DFT results

KBaSb (space group P-62m)
functional: r²SCAN+rVV10
total magnetic moment per atom: 0.00 μB/atom

La3Pd2Al9 (space group #71)
functional: r2SCAN meta-GGA
total magnetic moment per atom: 0.00 μB/atom

BeHgSi2Sb4 (space group I-4)
functional: r2SCAN meta-GGA
total magnetic moment per atom: 0.00 μB/atom

YAl2Ge2 (space group #164)
functional: r2SCAN meta-GGA
total magnetic moment per atom: 0.00 μB/atom

ZrHg (space group #123)
functional: rev-vdW-DF2
total magnetic moment per atom: 0.00 μB/atom

Sc3IrAl3Si2 (space group #189)
functional: DFT (PBEsol)
total magnetic moment per atom: 0.00 μB/atom

V6MnSi (space group #200)
functional: r2SCAN meta-GGA
total magnetic moment per atom: 0.01 μB/atom

La4Mg (space group #87)
functional: r2SCAN meta-GGA
total magnetic moment per atom: 0.00 μB/atom

CePd2Zn3 (space group #191)
functional: r2SCAN meta-GGA
remark: the magnetic order is undecided
total magnetic moment per atom: 0.24 μB/atom

LiNiO2 (space group C2/m)
functional: r²SCAN+U
remark: the magnetic order is undecided
total magnetic moment per atom: 0.00 μB/atom

Pd2Al (space group Pnma)
functional: r2SCAN meta-GGA
total magnetic moment per atom: 0.00 μB/atom

Mg3WO6 (space group R-3)
functional: r2SCAN meta-GGA
total magnetic moment per atom: 0.00 μB/atom

Ho2C2Te (space group #15)
functional: r2SCAN meta-GGA
remark: 4f moments left out
total magnetic moment per atom: 0.00 μB/atom

SrMg2P2 (space group P-3m1)
functional: HSE06 hybrid DFT
total magnetic moment per atom: 0.00 μB/atom

TiCu5 (space group F-43m)
functional: r2SCAN meta-GGA
total magnetic moment per atom: 0.00 μB/atom

AlSiS (space group #166)
functional: r²SCAN+D4
total magnetic moment per atom: 0.00 μB/atom